First-principles data

C6NbTa5 (C2/m), dilute-limit In incorporation
functional: r2SCAN meta-GGA
solution energy of In on the Nb site: 3.42 eV
solution energy of In on the Nb site at saturation: 3.42 eV
misfit volume of substitutional indium on the niobium sublattice: 3.9 Å3